Calculated properties

gaseous ZnEt(iBu), name: ethyl(isobutyl)zinc; ωB97X-D3(BJ); zinc–carbon distance (centre to ligand) 1.957 angstrom; angle subtended at Zn by two C atoms 178 degrees
F2 adsorbed on Si(100)-(2×1), with one OH and one H on each dimer, and every OH on the same side of the row, coverage 0.85 per nm², reacted: split into 2 × F (on Si), 1 F-F bond opened; ωB97M-V//r2SCAN+rVV10 (remark: not checked against measurements); reactive adsorption energy from the gas (negative if exothermic) -8.30 eV
wurtzite-structure AlN containing 12.5 at.% zinc and 12.5 at.% silicon relative to total cations, fully relaxed Al36Zn6Si6N48 supercell, one special quasi-random structure; DFT (PBEsol) (remark: the same calculation in r2SCAN+rVV10 missed its lab check); thickness-mode electromechanical coupling coefficient kt² 5.3 %
amorphous InGaZnO4 (cooled at 270 K/ps), Zn atom (bonded to 4 O; 3.94 Å from the defect) at an O vacancy (charge 0; the missing O was bonded to 2 Ga and 1 Zn; nearest metals Zn at 1.6 Å, Ga at 1.8 Å, Ga at 1.8 Å, Zn at 3.2 Å and In at 3.4 Å); DFT (r2SCAN) (remark: not checked against measurements; a learned potential made the glass; with the core hole its sign may differ); Zn 1s binding energy shift in the initial-state approximation, relative to the Zn mean in the pristine film 0.06 eV; initial-state Zn 1s core-level shift (CLS) from the same atom's binding energy in the pristine structure 0.17 eV
non-crystalline Al2O3 with 7.2 surface OH groups per square nanometer, reaction Ru(C6H6)(chd) → Ru(C6H6)* + chd (with further changes of bonds; Ru(C6H6)(chd) = (benzene)(1,3-cyclohexadiene)ruthenium), lateral cell area: 1.11 nm²; r2SCAN+rVV10 (remark: one patch of a glass that a learned potential made; other bonds change too; the slab has a lower form); Ru-O distance of the bond formed in the reaction, in the product geometry 2.09 angstrom
gallium arsenide in F-43m, 1/2[1-10](111) slip, shuffle-type slip, both in-plane axes shortened by 2%; LDA on r2SCAN geometries (remark: not checked against measurements); γ_usf, relaxed parallel as well as perpendicular to the slip plane 1041 mJ/m²
Mo self-diffusion along the Σ5 (310)[001] symmetric tilt grain boundary in bcc Mo; DFT (r2SCAN) (remark: this method missed its lab check); energy required to form a Mo vacancy 2.01 eV; formation energy of the Mo self-interstitial atom (SIA) 2.13 eV
wurtzite gallium nitride, aluminum-for-gallium substitution next to fluorine in an interstitial position (Al_Ga–F_i), minimum-energy configuration at every charge state; DD-r2SCAN (remark: not checked against measurements); lowest eigenvalue of the elastic dipole tensor in charge state -1, with the Fermi level at the VBM (positive for lattice expansion) 5.7 eV; intermediate principal value of the elastic dipole tensor (positive = expansive) for charge state -1, Fermi level at the VBM 7.6 eV; largest elastic dipole eigenvalue at charge -1, Fermi energy at the valence-band maximum (positive if the lattice expands) 10.7 eV
an O vacancy in amorphous In-Ga oxide (In:Ga = 1:1), 180-atom sample no. 8; DD-PBE0 (remark: a learned potential made the glass; not checked against measurements); long-range diffusion barrier relative to the most stable site, q = +2 1.72 eV
the reaction MoH2Cp2(g) + 4 SiH3Cl(g) → MoSi2(s) + CpH(g) + 2 SiCl2(g) + 5/2 C2H2(g) + 13/2 H2(g); RPBE//rev-vdW-DF2 (remark: this method missed its lab check, putting depositions too far uphill); reaction energy (electronic) 5.89 eV; Gibbs free energy change at 200 °C for gaseous reactants and products each at 1 bar 0.88 eV; Gibbs free energy change at 300 °C for gaseous reactants and products each at 1 bar -0.07 eV; Gibbs free energy change at 400 °C for gaseous reactants and products each at 1 bar -1.01 eV
one Cl atom replacing O in a W(110)/m-HfO2(010)/W(110) heterostructure enriched in O by 5.6 atoms/nm², site coordinated to 2 Hf and 2 W, 2.1 Å from the electrode's surface plane at interface 1, 9.4×10¹³ cm⁻²; DFT (PBEsol) (remark: one site in one model; the defect moves or rebonds away from this site; includes another atom's leaving its site; includes a wider rearrangement of the stack; only its sign was checked against measurements); electron barrier shift (positive for an increase in effective work function) -0.20 eV
3C-silicon carbide in F-43m, interstitial calcium (Ca_i) diffusion, path: the lowest for long-range travel, charge +2; DFT (r2SCAN) (remark: a rival form or path lies close; not checked against measurements); lowest principal value of the elastic dipole difference, saddle point minus orientation-averaged ground state (positive = expansive) -11.2 eV; intermediate principal component of the activation elastic dipole, saddle point minus orientation-averaged ground state (positive if it expands the crystal) -4.1 eV; largest eigenvalue of ΔP_ij = P_ij(saddle) − ⟨P_ij(ground state)⟩ averaged over orientations (positive for lattice expansion) 19.4 eV
gas-phase reaction ScFCl2 → ScCl2 + F; a collision-limit estimate on r2SCAN-D4//PBE0-D3(BJ) (remark: not checked against measurements); common logarithm of an upper bound on the high-pressure-limit rate constant in s⁻¹ at 200 °C -55.3; common logarithm of an upper bound on the high-pressure-limit rate constant in s⁻¹ at 300 °C -42.7; common logarithm of an upper bound on the high-pressure-limit rate constant in s⁻¹ at 400 °C -33.9
Cu (111), bare, tricarbonyl(trimethylenemethane)ruthenium adsorbed on a full inhibitor layer of diethyl sulfide (bound by Et2S → C4H9S* + ½ H2; 2.7 per nm²), 1.48 nm² surface unit cell, gas-phase pressure of 10 Pa; transition-state theory on r2SCAN+rVV10 (remark: not checked against measurements; with estimated vibrations); common logarithm of the fraction of sites occupied by the intact molecule at equilibrium at 250 °C, disregarding reactions -10.7
bare Ru(0001), reaction Mo(cht)(CO)3 → Mo(cht)(CO)2* + CO* (Mo(cht)(CO)3 = tricarbonyl(cycloheptatriene)molybdenum), 1.01 nm² cell; r2SCAN+rVV10 (remark: not checked against measurements); reaction energy to the adsorbed products, relative to the separated reactants -4.97 eV
hydrogen interstitial defect in amorphous In-Ga-Zn oxide of metal composition In:Ga:Zn = 1:1:4, E_F = E_CBM, μ = ½E(H2); HISS (remark: a learned potential made the glass; not checked against measurements); σ of the defect formation energy E^f over all sampled sites for q = +1 0.27 eV; standard deviation of the formation energy over sites in charge state -1 (only hydride configurations counted for charge -1) 0.36 eV
F/NiSi(001) (MnP type, Si termination, 1 adatom/cell), cleaved so that the top layer lies 0.59 Å above the next layer, (Ni), surface cell of 103 Å²; DFT (r2SCAN) (remark: the bare face reconstructs in this cell); mean Si–F bond distance across the interface between added atoms and substrate 1.60 angstrom
Si0.5Ge0.5(100)(2×1) at 1 ML H coverage (one H on each dimer atom), reaction Si-H* + SiH2Cl2 → Si-Cl* + SiH3Cl, lateral cell area: 1.22 nm²; optB88-vdW//r2SCAN+rVV10 (remark: not checked against measurements; one random arrangement of the alloy); reaction energy to the adsorbed products, relative to the separated reactants -0.36 eV; net reaction energy with reactants and products at infinite separation -0.06 eV; reaction energy for desorption of the gaseous product 0.30 eV
zinc telluride in F-43m, chlorine in an interstitial position (Cl_i); DD-RSH-CAM (remark: a lower state may be missing; spin-orbit coupling matters here, and is left out; this method missed its lab check); transition level (+1/-1) above E_v 1.01 eV; transition level (+1/-1) below E_c 1.80 eV
the gas-phase dissociation IrH(PF3)2 → Ir(PF3)2 + H; B2GP-PLYP-D3(BJ)//ωB97X-D3(BJ) (remark: not checked against measurements); bond dissociation energy at 0 K 3.13 eV
gas-phase dissociative ionization e⁻ + InMe3(py) → InMe2(py)⁺ + CH3 + 2 e⁻, py: pyridine; r2SCAN-D4//ωB97X-D3(BJ) (remark: not checked against measurements); thermochemical reaction threshold ΔE(0 K) 7.33 eV
one Pt atom on free-standing monolayer 1T-SnS2 with two S vacancies, one in each face and as close as they can be, where it lands, in a periodic sheet of 46 atoms; r2SCAN+rVV10; highest occupied molecular orbital (HOMO) energy with respect to the vacuum on the atom's side of the sheet -6.20 eV; LUMO level, with the atom-side vacuum level as zero -4.94 eV
the aqueous cleavage of the Si-O bond of Si(CH(CH3)2)(OH)2-OSiH3 (a cluster model of a low-k film or a silane's monolayer) by HF2⁻, 3 further explicit waters, etchant at 1 mol/L, associative path; ωB97M-V/SMD//B3LYP-D4 (remark: this method missed its lab check; the change with temperature is unreliable); Gibbs free energy of activation ΔG‡ at 80 °C for the greatest climb from the reactants or any previously reached minimum 74.5 kJ mol⁻¹; log10 of the Eyring rate constant per bond (s⁻¹) at 80 °C and 1 M etchant 1.9
In-doped wurtzite AlN with In on 16.7% of cation sites, (0001) layer under equibiaxial strain of -1%, one Al40In8N48 special quasi-random cell, domain-wall-free polarity inversion through the h-BN-like layered structure; DFT (r2SCAN) (remark: the same calculation in r2SCAN+rVV10 missed its lab check; real films switch at far lower fields); E_c,int from the path's maximum slope, forward direction 46.4 MV/cm; intrinsic E_c from the steepest slope of the path (backward) 46.1 MV/cm
amorphous indium gallium oxide with an atomic In:Ga ratio of 2:1, In atom (neighbours O at 2.06, 2.08, 2.15, 2.21, 2.25 and 2.57 Å; nearest metal In at 3.11 Å; 5.37 Å from the defect) at an O vacancy (charge +1; the missing O was bonded to 3 In and 1 Ga; nearest metals In at 1.9 Å, In at 2.1 Å, Ga at 2.2 Å, In at 2.7 Å and Ga at 3.3 Å); HSE06 on r2SCAN geometries (remark: not checked against measurements; a learned potential made the glass; this method's Ga and In couplings were 30 to 70% too small in two measured radicals; the isotropic part lacks core polarization; this form is never the stable one in HSE06); isotropic hyperfine parameter a for In-115 46.7 MHz; principal value of A(¹¹⁵In) with the smallest magnitude 44.6 MHz; principal ¹¹⁵In hyperfine coupling constant of intermediate magnitude 44.9 MHz; ¹¹⁵In HFCC (largest-magnitude principal component) 50.5 MHz
A-type lanthanum oxide, molybdenum-for-lanthanum substitution (MoLa); DD-RSH-CAM; nearest-neighbor Mo-O distance (charge state +4) 1.75 angstrom; off-center distance of the Mo dopant, charge state +4 0.48 angstrom; nearest-neighbor Mo-O distance (charge state +3) 1.75 angstrom; off-center distance of the Mo dopant, charge state +3 0.44 angstrom; nearest-neighbor Mo-O distance (charge state +2) 1.75 angstrom; off-center distance of the Mo dopant, charge state +2 0.40 angstrom
bare (111)-oriented aluminum surface, C atom (in C2H6N; bonded to 3 H and N; one of 2 alike) of the adsorbed product of the step SiMe3(NMe2) → SiMe3* + NMe2*, surface coverage 0.91 nm⁻²; r2SCAN ΔSCF on r2SCAN+rVV10 geometries (remark: not checked against measurements; the product may have lower forms); C 1s BE shift from C attached to 3 H and one N in TMSDMA vapor, after addition of the adsorbate-free substrate's work function -1.80 eV; initial-state contribution to ΔE_B(C 1s), referred to the vacuum level by adding the adsorbate-free slab's work function, relative to the C site with one N and 3 H neighbors in (CH3)3SiN(CH3)2(g) 0.34 eV; final-state term of ΔE_B(C 1s) relative to C bonded to 3 H and N in gaseous (CH3)3SiN(CH3)2 (adsorbate-free work function φ added to the surface E_B) -2.14 eV
BRh2 in Pnma; rev-vdW-DF2; atomic volume 11.5 Å^3/atom
a free-standing (101) film of 5 cation layers cut from tetragonal (P42/nmc) ZrO2, indexed on a 3.6 × 3.6 × 5.2 Å cell, with 5 H2O taken up on each face per 45 Å² cell; one-shot HSE06 on r2SCAN+rVV10 orbitals and geometries (remark: the same calculation in r2SCAN+rVV10 missed its lab check); γ_surf (mean of both faces, relative to the crystal and free H2O at 0 K) -0.36 J m-2; adsorption energy per H2O relative to the bare film (negative if favorable) -0.863 eV
P42/nmc-phase Hf0.75Zr0.25O2 with 3.12% O-site vacancies left uncompensated, fully relaxed Hf24Zr8O62 supercell, one special quasi-random structure; DFT-LDA (remark: not checked against measurements); ε_∞ (mean) 5.84
polar orthorhombic (Pca21) Hf0.5Zr0.5O2 with Ca on 3.12% of the cation sites and compensating vacancies on 1.56% of the O sites, (111) epitaxial film, biaxial strain of +1%, alloy modelled by one Zr16Hf15CaO63 SQS, spatially uniform switching where the spacer layers turn polar and the polar layers turn into spacers; DFT (r2SCAN) (remark: the same calculation in r2SCAN+rVV10 missed its lab check; real films switch at far lower fields); E_c,int from the path's maximum slope, forward direction 9.9 MV/cm; intrinsic E_c from the steepest slope of the path (backward) 10.0 MV/cm
AlB2 in P6/mmm; r2SCAN+rVV10//rev-vdW-DF2 (remark: not checked against measurements); heat of formation at 298 K from harmonic phonons -0.061 eV/atom